Computed values

[PBE0] aluminum phosphate (AlPO4) (space group I-4, no. 82): calculated smallest valence-to-conduction band gap at the same k-point = 8.304 eV
[GW (G₀W₀@PBE)] NaMgAs (space group P4/nmm), +1% biaxial strain in the (001) plane: calculated smallest valence-to-conduction band gap at the same k-point = 1.844 eV
[PBE] rutile SnO2 (space group P42/mnm), at 1.5 GPa: calculated smallest valence-to-conduction band gap at the same k-point = 1.057 eV [experiment: SnO2 (rutile, P42/mnm) at ambient pressure: band gap = 3.5 eV]
[PBEsol] rock-salt sodium fluoride (space group Fm-3m, no. 225): calculated smallest valence-to-conduction band gap at the same k-point = 6.188 eV [experiment: band gap = 11.0 eV]